First-principles data

## α-germanium telluride (space group R3m), (0001) in-plane biaxial strain of -2%
DFT (PBEsol) results
strain normal to the (0001) plane: 1.901 %

## tungsten disulfide (space group P6$_3$/mmc), (0001) in-plane biaxial strain of -2%
PBE+D3(BJ) results
strain normal to the (0001) plane: 0.668 %

## C$_2$SiW (space group P3m1), (0001) in-plane biaxial strain of -2%
DFT (PBE) results
strain normal to the (0001) plane: 1.025 %

## Ba$_2$H$_3$NO$_6$ (space group P$\bar{6}$2m), (0001) in-plane biaxial strain of +3.6%
DFT (PBEsol) results
strain normal to the (0001) plane: -2.084 %

## NaNbO3 (space group R3m), +1.6% biaxial strain in the (0001) plane
DFT (r2SCAN) results
strain normal to the (0001) plane: -1.357 %

## Cd$_5$SeTe$_4$ (space group R3m), (0001) in-plane biaxial strain of -1.2%
DFT (PBEsol) results
strain normal to the (0001) plane: 1.040 %

## AlInSb$_2$ (space group P3m1), (0001) in-plane biaxial strain of -1%
DFT (PBEsol) results
strain normal to the (0001) plane: 0.599 %

## O$_5$Pb$_2$SnZn (space group P3m1), (0001) in-plane biaxial strain of +0.8%
rev-vdW-DF2 results
strain normal to the (0001) plane: -0.934 %

## CGe$_2$Si$_3$ (space group P3m1), (0001) in-plane biaxial strain of +2.25%
DFT (PBEsol) results
strain normal to the (0001) plane: -0.870 %

## BiFeO3 (space group R3c), -0.5% biaxial strain in the (0001) plane
DFT (PBEsol) results
remark: not the ground state
strain normal to the (0001) plane: 0.480 %

## hexagonal lanthanum oxide, (0001) in-plane biaxial strain of +3%
DFT (PBE) results
strain normal to the (0001) plane: -3.651 %

## α-lithium aluminate, (0001) in-plane biaxial strain of +1.2%
DFT (PBEsol) results
strain normal to the (0001) plane: -0.299 %